First-principles data

formula & symmetry & system & method & remark & result \\
\hline
La2GeI2 & P-3m1 & hole-type charge carriers & r2SCAN + SOC & The undoped crystal's own electrons and holes change the coefficient by 10 μV/K or more up to 10¹⁹ per cm³ at 600 K and up to 10²⁰ at 900 K, and the second set's often at heavier doping and lower temperature too. Those values, of which some even have their sign reversed, hang on the gap, and on giving electrons and holes the same relaxation time. r2SCAN usually makes a gap too narrow. HSE06 gives these bands a gap of 0.55 eV & absolute Seebeck coefficient S(T = 600 K) at doping level N = 1e+18 cm⁻³ -169 μV K⁻¹; absolute Seebeck coefficient S(T = 600 K) at doping level N = 1e+19 cm⁻³ 428 μV K⁻¹; absolute Seebeck coefficient S(T = 600 K) at doping level N = 1e+20 cm⁻³ 369 μV K⁻¹; absolute Seebeck coefficient S(T = 600 K) at doping level N = 1e+21 cm⁻³ 175 μV K⁻¹ \\
BaLa2ZnS5 & I4/mcm & hole-type charge carriers & r2SCAN + SOC & - & maximum power factor divided by relaxation time at room temperature 9.5 ×10¹⁰ W/(m K² s); maximum power factor divided by relaxation time at 600 K 23 ×10¹⁰ W/(m K² s); maximum power factor divided by relaxation time at 900 K 31 ×10¹⁰ W/(m K² s) \\
fergusonite lutetium tantalate & C2/c & - & r2SCAN & - & specific heat cv at 298 K 0.270 J/(g K) \\
Ga2AlAsSe3 & Cm & - & r2SCAN+rVV10 and r2SCAN & - & effective e33 along the optimum direction 0.23 C/m²; piezoelectric coefficient d33 maximized over crystal orientation 3.2 pC/N; maximum shear piezoelectric coefficient d 5.7 pC/N; magnitude of the hydrostatic piezoelectric coefficient dh 2.1 pC/N; largest longitudinal open-circuit electric field per unit uniaxial stress 35.1 mV m/N; maximum thickness-mode electromechanical coupling coefficient k_t² 0.7 % \\
Cu2B2SeS3 & C2 & - & r2SCAN & - & vibrational free energy F_vib at T = 50 K 59 meV per atom; vibrational free energy F_vib at T = 100 K 57 meV per atom; vibrational free energy F_vib at T = 200 K 46 meV per atom; vibrational free energy F_vib at T = 298 K 27 meV per atom; vibrational free energy F_vib at T = 600 K -68 meV per atom; vibrational free energy F_vib at T = 1000 K -251 meV per atom \\
Ag2Ru2O7 & C2/m & - & r2SCAN & without LO-TO splitting & highest optical phonon frequency at Γ 811 cm^-1 \\
MgIn2GeN4 & I-42m & - & r2SCAN & - & cell volume per atom 14 A^3/atom \\
SrCaZnSbAs & Cmc21 & - & r2SCAN+rVV10 and r2SCAN & - & effective e33 along the optimum direction 0.65 C/m²; piezoelectric coefficient d33 maximized over crystal orientation 18.3 pC/N; maximum shear piezoelectric coefficient d 32.2 pC/N; magnitude of the hydrostatic piezoelectric coefficient dh 0.5 pC/N; largest longitudinal open-circuit electric field per unit uniaxial stress 102 mV m/N; maximum thickness-mode electromechanical coupling coefficient k_t² 4.1 % \\
InGa2F9 & P321 & at 300 K & r2SCAN & - & a-axis phonon thermal conductivity κph 3.1 W/(m K); b-axis lattice thermal conductivity 3.1 W/(m K); κL,c 6.0 W/(m K) \\
scandium selenite & P63/m & - & r2SCAN & - & static dielectric constant ε0 8 \\
delta-yttrium dihydride & Fm-3m & - & r2SCAN & - & maximum phonon energy 140 meV \\
Ag2AuPS4 & Fmm2 & - & r2SCAN & - & refractive index for light polarized along the a axis 2.790; refractive index for light polarized along the b axis 2.538; n (E ∥ c) 2.539 \\
CaZnSbF & P4/nmm & electrons in the conduction band & HSE06 + SOC & - & maximum power factor divided by relaxation time at 600 K with a Seebeck coefficient magnitude of at least 100 μV/K 11 ×10¹⁰ W/(m K² s); maximum power factor divided by relaxation time at 900 K with a Seebeck coefficient magnitude of at least 100 μV/K 17 ×10¹⁰ W/(m K² s) \\
tetragonal beta-bismuth(III) oxide & - & electrons in the conduction band & r2SCAN + SOC & - & maximum power factor divided by relaxation time at room temperature 2.5 ×10¹⁰ W/(m K² s); maximum power factor divided by relaxation time at 600 K 6.7 ×10¹⁰ W/(m K² s); maximum power factor divided by relaxation time at 900 K 12 ×10¹⁰ W/(m K² s) \\
lithium cesium sulfate & Pnma & - & r2SCAN & has imaginary modes; without LO-TO splitting & highest optical phonon frequency at Γ 1204 cm^-1 \\
GaTe & R-3m & - & r2SCAN+rVV10 & - & Ga RMS displacement per axis at 298 K 0.125 Å; Te RMS displacement per axis at 298 K 0.121 Å \\